Calculated properties

Calculations on Fe4Pt5Zn in P4/mmm with r2SCAN meta-GGA yield an elastic shear modulus of 84 GPa and an elastic modulus of 224 GPa. With r2SCAN meta-GGA, we obtain for Cu₁₆Zn₇MnSn₈Se₂₄S₈ in No. 1 an elastic shear modulus of 27 GPa and an elastic modulus of 72 GPa. Calculations on HfTi5C4 in C2/m with DFT (PBEsol) yield an elastic shear modulus of 121 GPa and an elastic modulus of 297 GPa. With r2SCAN meta-GGA, we obtain for Hf₂AlB in No. 194 an elastic shear modulus of 75 GPa and an elastic modulus of 185 GPa. With r2SCAN meta-GGA, we obtain for Ti4Ni2O in Fd-3m an elastic shear modulus of 100 GPa and an elastic modulus of 251 GPa. In the lab, Ti4Ni2O (phase not stated) shows a Young's modulus of 261.9 GPa (reaction phase in brazed joint, nanoindentation). With r2SCAN meta-GGA, we obtain for SrLaPtAs₂ in No. 12 an elastic shear modulus of 36 GPa and an elastic modulus of 92 GPa. Calculations on LiCu₃ in No. 139 with r2SCAN meta-GGA yield an elastic shear modulus of 43 GPa and an elastic modulus of 113 GPa. With DFT (PBEsol), we obtain for Hf₅Si₃ in No. 193 an elastic shear modulus of 93 GPa and an elastic modulus of 232 GPa. Calculations on LiMg₂Ag₂ in No. 63 with r2SCAN meta-GGA yield an elastic shear modulus of 25 GPa and an elastic modulus of 65 GPa. Calculations on Ca₂H₃Br in No. 164 with r2SCAN meta-GGA yield an elastic shear modulus of 29 GPa and an elastic modulus of 72 GPa. Calculations on Ba₅Bi₂O₂ in No. 12 with r2SCAN+rVV10 yield an elastic shear modulus of 15 GPa and an elastic modulus of 38 GPa. With r2SCAN meta-GGA, we obtain for CuTl2As in R3m an elastic shear modulus of 12 GPa and an elastic modulus of 30 GPa. Calculations on Ca₈Nb₇VO₂₄(O₂)₄ in No. 1 with r2SCAN meta-GGA yield an elastic shear modulus of 38 GPa and an elastic modulus of 102 GPa. With r2SCAN+rVV10, we obtain for MgTeO₄ in No. 14 an elastic shear modulus of 98 GPa and an elastic modulus of 242 GPa. Calculations on TbB in No. 63 with r2SCAN+D4 yield an elastic shear modulus of 47 GPa and an elastic modulus of 114 GPa. With r2SCAN meta-GGA, we obtain for FeCo4Ga in P3m1 an elastic shear modulus of 95 GPa and an elastic modulus of 244 GPa. Calculations on Ga₂S₃ in No. 166 with r2SCAN+D4 yield an elastic shear modulus of 26 GPa and an elastic modulus of 65 GPa. Calculations on InAl2P3 in Cc with r2SCAN meta-GGA yield an elastic shear modulus of 45 GPa and an elastic modulus of 115 GPa. Calculations on CaPb₂O₃ in No. 62 with r2SCAN meta-GGA yield an elastic shear modulus of 18 GPa and an elastic modulus of 44 GPa. With r2SCAN meta-GGA, we obtain for MgCd₅ in No. 189 an elastic shear modulus of 20 GPa and an elastic modulus of 52 GPa. Calculations on YNbSi in No. 129 with r2SCAN+rVV10 yield an elastic shear modulus of 55 GPa and an elastic modulus of 141 GPa. With r2SCAN meta-GGA, we obtain for AgAl₃As₂Te₂ in No. 115 an elastic shear modulus of 26 GPa and an elastic modulus of 67 GPa. With r2SCAN+U, we obtain for Li6MnCl8 in Fm-3m an elastic shear modulus of 20 GPa and an elastic modulus of 49 GPa. With r2SCAN meta-GGA, we obtain for inverse Heusler Fe₂CoGa an elastic shear modulus of 58 GPa and an elastic modulus of 156 GPa.